Computed values

When Bi2CdMnO6 (C2/c, #15) is calculated with r²SCAN+U, the thermal-conductivity-weighted median phonon mean free path Λ_50 at 300 K (Boltzmann transport, r2SCAN with Hubbard U) is 26.9 nm and the Γ_4ph/Γ_total of heat-carrying phonons at 300 K (r2SCAN+U, BTE) is 8.2 %.
We ran r²SCAN+rVV10, with independent particles on Ca3Rh2Bi3 (Cmcm) and found that its film k at 193 nm is 2.02, its index of refraction of the film at 193 nm is 1.67 and its thickness for OD 3 at 193 nm is 53 nm.
When the (001) surface of Pd5InSe (P4/mmm) is calculated with r²SCAN+rVV10, the surface energy is 1.0 J/m².
When Cd3SeS2 (Cmc2_1, #36) is calculated with r²SCAN+rVV10, the compression modulus is 60 GPa.
We ran HSE06 on Y4CuS3 (Pm-3m) and found that its theoretical energy gap is 0.0 eV.
We ran r²SCAN+rVV10 on the (112) surface plane of Pd3AgBi (P2_1/m, #11) and found that its WF is 4.6 eV.
We ran r²SCAN's bands fitted to HSE06's (with spin-orbit coupling) on ScSbS3 (P2_1/m, #11) and found that its E_g of the adopted band structure in HSE06 with spin-orbit interaction is 1.44 eV.
We ran r²SCAN, from the Fermi surface on MgTi3Ni4 (R-3m, #166) and found that its average plasma frequency is 2.92 eV.